With PBEsol, we obtain for the (001) surface of NbPt2Pd6 (C2/m) (11.8 Å film) a work function Φ of 5.1 eV.
Calculations on MgZr<sub>4</sub>N<sub>5</sub> (I4/m, tetragonal) with MS-B86bl (remark: doubtful: it includes the strain energy of another functional's geometry) yield a ΔH<sub>f</sub> of -1.5 eV per atom.
Calculations on SrPtZn(10-10) (P-62m, hexagonal) (6.3 Å film) with r²SCAN yield a density of electronic states g(E) within roughly 0.2 eV on either side of the Fermi level of 0.314 states/eV per atom.
Calculations on PtCu<sub>5</sub>Zn<sub>6</sub>(001) (Immm, orthorhombic) (11.5 Å film) with SG4 (remark: doubtful: it includes the strain energy of another functional's geometry) yield a surface formation energy of 1.6 J/m².
Calculations on vanadium replacing niobium in YNbN<sub>2</sub> (P6<sub>3</sub>/mmc, hexagonal) (1 in 8) with HSEsol (remark: doubtful: the average over energy may be far from the value at the Fermi level itself, and can even change the other way) yield a density of electronic states g(E) within roughly 0.4 eV on either side of the Fermi level of 0.012 states/eV per atom.
Calculations on V2MnRu3 (P4/mmm) with MACE-MPA-0 (machine-learned potential) (remark: not the ground state) yield a ΔH<sub>f</sub> of -0.2 eV per atom.
With PET-OMat-S (machine-learned potential), we obtain for In<sub>5</sub>NP<sub>2</sub>Sb<sub>2</sub>(11-20) (R3m, rhombohedral) (8.4 Å film) a surface formation energy of 0.2 J/m².
With LDA, we obtain for a neutral vacant aluminum site (VAl) (site 1 of 3) in GaAl<sub>3</sub>Sb<sub>4</sub> (Pm, monoclinic) (32-atom cell, from the pure elements) (remark: doubtful: it includes the strain energy of another functional's geometry) an E<sub>f</sub> of 2.7 eV.
With r²SCAN+SOC, we obtain for CaLaAsSe(11-20) (R3m, rhombohedral) (10.7 Å film) (remark: doubtful: it includes the strain energy of another functional's geometry) a surface formation energy of 1.0 J/m².
With HSE06, we obtain for CaIrNiP<sub>2</sub>(100) (I-4m2, tetragonal) (3.9 Å film) a density of electronic states g(E) within roughly 0.2 eV on either side of the Fermi level of 0.497 states/eV per atom.
Calculations on WVO<sub>4</sub>(010) (Pmn2<sub>1</sub>, orthorhombic) (9.4 Å film) with rev-vdW-DF2+U (remark: doubtful: it includes the strain energy of another functional's geometry) yield a surface formation energy of 1.2 J/m².
With PBEsol, we obtain for a neutral vacant indium site (VIn) in Ta<sub>2</sub>Ru<sub>3</sub>In (P4/mmm, tetragonal) (24-atom cell) a density of electronic states g(E) within roughly 0.4 eV on either side of the Fermi level of 0.557 states/eV per atom.